Calculated properties

We ran hybrid DFT (HSE06) on Ba$_{2}$Ag$_{2}$S$_{2}$Se (space group C2/m, no. 12) and found that its atomic volume is 29.0 Å^3/atom.

When SnGe$_{6}$Se$_{5}$Te$_{2}$ (space group Imm2, no. 44) is calculated with DFT (r2SCAN), the atomic volume is 25.5 Å^3/atom.